Calculations on the vacancy–indium complex (V<sub>O</sub>–In<sub>Hf</sub>) in m-HfO<sub>2</sub> (charge +2, spin 1/2, on the O site with 3 Hf at a mean 2.08 Å, about C1 symmetry, nucleus: Hf with 7 O at 2.04 to 2.26 Å, 4.56 Å from the atom with the most spin) with DD-PBE0 on HSE06 geometries (remark: the isotropic part lacks core polarization) yield an isotropic ¹⁷⁷Hf hyperfine coupling a of 2.32 MHz and an axial ¹⁷⁷Hf hyperfine coupling b (A∥ = a + 2b) of 1.57 MHz.